Calculated properties

Within r2SCAN, tetragonal KAuC2 (space group P4/mmm) is found to have an E_f of 0.12 eV atom⁻¹. Within r²SCAN+rVV10, K2PdBr5 (space group P4/mmm) is found to have a ρ of 3.84 g/cm3, a formation energy ΔE_cp relative to the most competing phases of 25 meV per atom and a cohesion energy of 2.89 eV atom⁻¹. Within r2SCAN, tetragonal YbHf2Ta3Ge3 (space group I4/mmm) is found to have an E_f of -0.58 eV atom⁻¹. triclinic SrPb2(PF6)F5 (space group P1) was studied in LDA, where its ρ equals 5.46 g/cm3. Within r2SCAN, Lu2CuCoO6 (space group P21/c) is found to have an incompressibility of 208 GPa. Within PBE, orthorhombic KB2H7 (space group Pmn21) is found to have an atomic volume of 11.6 Å^3/atom. Within r2SCAN, tetragonal Ca4EuO5 (space group P4/nmm) is found to have an E_f of -3.16 eV atom⁻¹. double perovskite Cs2AgInF6 (space group Fm-3m) was studied in PBE0, where its atomic volume equals 19.1 Å^3/atom.